Crystal & Space group & System & Functional & d$_{NN}$(Sc–O) at q = +1 [angstrom] & Δr(Sc) from the lattice site, q = +1 [angstrom] & d$_{NN}$(Sc–O) at q = -1 [angstrom] & Δr(Sc) from the lattice site, q = -1 [angstrom] \\
\hline
ordered Hf$_{0.5}$Zr$_{0.5}$O$_{2}$ & P2$_{1}$, no. 4 & Sc$_{\mathrm{Hf}}$, atomically ordered alloy & DD-RSH-CAM & 2.00 & 0.29 & 2.06 & 0.03 \\